Calculated properties

ZB GaAs, nearest-neighbor Si_As–Ga_As pair, charge +1, spin 1, about Cs symmetry, nucleus: As with 4 Ga at 2.45 to 2.48 Å, 3.88 Å from the atom with the most spin, mean of 2 alike
functional: HSE06
remark: the ground state is unsure; the isotropic part lacks core polarization; in a test radical the isotropic part was over 25% off the all-electron value
isotropic ⁷⁵As hyperfine coupling a: 11.3 MHz
axial ⁷⁵As hyperfine coupling b (A∥ = a + 2b): 7.57 MHz

alpha-quartz SiO₂ (space group P3₂21, no. 154), nearest-neighbor Sn_Si–As_Si pair, charge 0, spin 1/2, about C1 symmetry, nucleus: As with 4 O at 1.74 to 1.83 Å, part of the defect and with the most spin
functional: r2SCAN on HSE06 geometries
remark: this charge is never the stable one; the isotropic part lacks core polarization; in a test radical the isotropic part was over 25% off the all-electron value
isotropic ⁷⁵As hyperfine coupling a: 4020 MHz
axial ⁷⁵As hyperfine coupling b (A∥ = a + 2b): 93.8 MHz

wurtzite GaN (space group P63mc), As on N's site next to Li on Ga's site, charge +1, spin 1/2, about C1 symmetry, nucleus: As with 1 N at 2.01 Å, 1 Li at 2.32 Å and 2 Ga at 2.41 to 2.46 Å, part of the defect and with the most spin
functional: DD-PBE0 on HSE06 geometries
remark: a lower, rearranged state exists; the isotropic part lacks core polarization
isotropic ⁷⁵As hyperfine coupling a: 255 MHz
axial ⁷⁵As hyperfine coupling b (A∥ = a + 2b): 157 MHz